single Ir adatom at a close-packed step of Rh(100) | transition-state theory on PBEsol (remark: the same calculation in r2SCAN+rVV10 missed its lab check on barriers) | rate per path of hopping on the terrace (25 °C) 3.9e-10 s⁻¹ | rate per path of hopping on the terrace (100 °C) 9.1e-06 s⁻¹ | rate per path of hopping on the terrace (250 °C) 0.87 s⁻¹ | rate per path of hopping on the terrace (400 °C) 500 s⁻¹
H2O on non-crystalline HfO2 with 6.7 F per nm², not dissociated, surface concentration 0.84E14 cm-2 | r2SCAN+rVV10 (remark: one small patch, and a learned potential made the glass; the surface is metastable, as it has a lower form; a bond of the surface opens) | net Bader charge on the adsorbate 0.06 e | vacuum level shift on adsorption -0.23 eV
β-Ga2O3, defect pair of N at the O position and Hf at the Ga position (N_O–Hf_Ga), charge 0, at a 4-fold site of O and a 6-fold site of Ga, C1 symmetry, local vibrational mode: the only one, mainly a stretch of Ga-N | PBEsol at r2SCAN's lattice (remark: its lab check passed, but had no case like this; may lie within the host's longitudinal optical band) | harmonic wavenumber 816 cm-1
oxygen vacancy (V_O) close to the interface between amorphous HfO2 and amorphous InGaZn4O7, interface 1, depth 5.5 Å into a-InGaZn4O7, CN(In) = 1, CN(Zn) = 3 | HSE06 (remark: one site in one model; the glass itself may hold the carrier; a nearby site is lower; a lower state of another sort isn't counted; not converged with the cell's size; a lower structure may be missing; this method missed its lab check) | transition level above valence band of amorphous InGaZn4O7 (+2/0) 2.45 eV | transition level below conduction band of amorphous InGaZn4O7 (+2/0) 0.02 eV | transition level above valence band of amorphous HfO2 (+2/0) 2.15 eV | transition level below conduction band of amorphous HfO2 (+2/0) 3.41 eV
am-InGaZnO4, Ga atom (bonded to 5 O; 3.99 Å from the defect) at an O vacancy holding one H (charge -1; as H on metal; the missing O was bonded to 3 In and 1 Zn; nearest metals Zn at 1.7 Å, In at 2.0 Å, In at 2.3 Å, In at 2.3 Å and Zn at 3.0 Å) | r2SCAN (remark: not checked against measurements; a learned potential made the glass; it may ionize in a larger cell; metals trap two of the electrons, and in HSE06 such forms are almost never as stable as charge +1; without the cell's charged background, about 0.2 eV higher per unit of positive charge; with the core hole its sign may differ) | initial-state Ga 1s binding-energy shift (relative to its element's mean in the defect-free film) -0.02 eV | initial-state Ga 1s binding-energy shift (relative to the same atom without the defect) -0.08 eV
hydroxylated m-ZrO2(-111) with 4.5 bridging OH/nm², reaction O-H* + Hf(MeCp)2Me(OMe) → O-Hf(MeCp)2Me* + MeOH (Hf(MeCp)2Me(OMe) = methoxo(methyl)bis(methylcyclopentadienyl)hafnium), surface cell area 1.33 nm² | HSE06-D3(BJ)//r2SCAN+rVV10 (remark: not checked against measurements) | reaction energy (from the separated reactants to the adsorbed products) -2.07 eV | reaction energy (from the separated reactants to the separated products) -1.36 eV | desorption energy of the gaseous product 0.72 eV
single gas-phase pair of neutral Sb and Ba atoms, lowest-energy electronic solution found, head-on encounter, energy as ECM | scalar-relativistic Hartree-Fock (remark: not checked against measurements) | distance of closest approach (at 3000 eV) 0.537 Å
low quartz (SiO2), Hg at the Si position (Hg_Si), spin state with total moment 1 μB for defect charge -1 and 0 μB for defect charge -2, metastable form of the defect at charge -1 | HSE06 (remark: such barriers missed their lab check, and real ones can be far lower) | Marcus capture barrier (hole capture at charge -2) 1.92 eV
Sb-atom interstitial in amorphous SiCN:H film material with hydrogen concentration of 39 at.%, q = -1, midgap Fermi level, mean over the most stable site in each supercell | PBEsol on r2SCAN geometries (remark: not checked against measurements; the glass is a bond-switching model) | solution energy (against bulk Sb) 1.59 eV | solution energy (against a free Sb atom) -1.51 eV
Cu(hfac)2 adsorbed on Cu(111), hfac: hexafluoroacetylacetonate | detailed balance with unit sticking on optB88-vdW//rev-vdW-DF2 (remark: the same calculation in rev-vdW-DF2 missed its lab check on binding energies) | log10 of the desorption rate constant in s⁻¹ (200 °C) -3.8 | log10 of the desorption rate constant in s⁻¹ (300 °C) -0.1 | log10 of the desorption rate constant in s⁻¹ (400 °C) 2.4
[Ni(NH3)4(H2O)2]2+ cation in aqueous media, octahedral, S = 1 | B3LYP-D4/C-PCM with 12 explicit outer waters | mean bond length from Ni to ammonia 2.118 Å | mean bond length from Ni to water 2.194 Å | number of hydrogen bonds donated to the outer waters 7 | number of hydrogen bonds accepted from the outer waters 2
amorphous Si3N4 with 4.3 NH2 and 4.3 NH per nm², tetrakis(dimethylamido)hafnium adsorbed on a full inhibitor layer of acetylacetone (enol) (bound by Hacac + NH2* → C5H7O2* + NH3; 3.4 per nm²), less one molecule per cell,, 1.16 nm² cell, gas at 10 Pa | transition-state theory on rev-vdW-DF2//r2SCAN+rVV10 (remark: not checked against measurements; one patch of a glass that a learned potential made; the slab has a lower form; with estimated vibrations) | log10 of the equilibrium fractional coverage by the intact molecule, ignoring reactions (250 °C) -11.4
amorphous SiCN:H with a hydrogen content of 39 at.% (simulation cell Si36N22C28H54), reaction Si-C + HF → Si-F + H-C of one molecule with one Si-C bond, for one 1.92 Å Si–C bond selected for low transition-state energy, attacked Si coordinated by 2 N and 2 C, leaving C by 1 H and 3 Si, at 93°, 102° and 146° to the breaking bond | transition-state theory on r2SCAN+rVV10 (remark: not checked against measurements; the glass is a bond-switching model; no tunnelling or back reaction) | log10 of the prefactor in s⁻¹ (including the zero-point term, 900 °C) 12.5
amorphous In-Ga-O with In:Ga = 3:1, In atom (bonded to 6 O; 2.89 Å from the defect) at an O vacancy holding two H (charge +2; as one H on metal and a hydroxyl; the missing O was bonded to 1 In and 2 Ga; nearest metals In at 1.8 Å, Ga at 1.8 Å, Ga at 2.7 Å, Ga at 2.9 Å and Ga at 3.5 Å) | HSE06 on r2SCAN geometries (remark: such values missed their lab check, which had only other elements; a learned potential made the glass) | quadrupole coupling C_Q of ¹¹⁵In -124 MHz
interstitially incorporated Na in amorphous GeO2, q = +1 e, averaged over the simulation cells | DD-PBE0 on r2SCAN geometries (remark: not checked against measurements; a learned potential made the glass) | barrier to migrate 10 Å from its lowest site 0.47 eV
reaction Mo(N(CH3)2)4(g) + 8 N2O(g) → Mo(s) + 8 CO(g) + 12 H2(g) + 10 N2(g) | rev-vdW-DF2 (remark: this method missed its lab check, putting depositions too far uphill) | electronic reaction energy -5.43 eV | reaction free energy with each gas at 1 bar (200 °C) -22.63 eV | reaction free energy with each gas at 1 bar (300 °C) -25.54 eV | reaction free energy with each gas at 1 bar (400 °C) -28.48 eV